DFT results

- interstitial H in amorphous In-Zn oxide (In:Zn = 1:5), 150-atom sample no. 6: r²SCAN + transition-state theory (remark: a learned potential made the glass; not checked against measurements) proton/deuteron diffusivity ratio (100 °C) 2.7, proton/deuteron diffusivity ratio (200 °C) 1.8
- hydrogen interstitial (H_i) in amorphous In-Zn oxide with In:Zn = 2:1, 168-atom sample no. 1: r²SCAN + transition-state theory (remark: a learned potential made the glass; not checked against measurements) proton/deuteron diffusivity ratio (100 °C) 3.1, proton/deuteron diffusivity ratio (200 °C) 2.2, proton/deuteron diffusivity ratio (300 °C) 1.8, proton/deuteron diffusivity ratio (400 °C) 1.6
- H_i defect in amorphous In-Ga-Zn oxide, cation ratio In:Ga:Zn = 10:1:1, 177-atom sample no. 7: r²SCAN + transition-state theory (remark: a learned potential made the glass; not checked against measurements) proton/deuteron diffusivity ratio (100 °C) 2.0, proton/deuteron diffusivity ratio (200 °C) 1.9, proton/deuteron diffusivity ratio (300 °C) 1.9, proton/deuteron diffusivity ratio (400 °C) 1.8
- H_i defect in amorphous In-Ga-Mg oxide, cation ratio In:Ga:Mg = 1:1:1, 154-atom sample no. 5: r²SCAN + transition-state theory (remark: a learned potential made the glass; not checked against measurements) proton/deuteron diffusivity ratio (100 °C) 1.5, proton/deuteron diffusivity ratio (200 °C) 1.4, proton/deuteron diffusivity ratio (300 °C) 1.3, proton/deuteron diffusivity ratio (400 °C) 1.3